Computed values

| compound | system | functional | remark | result |
|---|---|---|---|---|
| clean (100) surface of TiN | reaction hexyne → C6H9* + H* (by C-H scission, on the surface's metal atoms; hexyne = 3-hexyne), 1.16 nm² cell | optB88-vdW//r²SCAN+rVV10 | not checked against measurements | reaction energy (from the separated reactants to the adsorbed products, with the surface annealed) -0.69 eV |
| otherwise H-passivated Si(001)-2×1 surface | reaction Cl* + H* → HCl(g) (recombinative desorption; both atoms leave one Ge atom) with both atoms from the first of two neighbouring top atoms that aren't dimerised (GeH-Cl and GeH-H), 2.36 nm² cell | ωB97M-V//r²SCAN+rVV10 with a CCSD(T) cluster correction | not checked against measurements | reaction energy (to the separated products) 1.60 eV; reaction energy (to the adsorbed products, before desorption) 1.41 eV; desorption energy of the gaseous product 0.20 eV |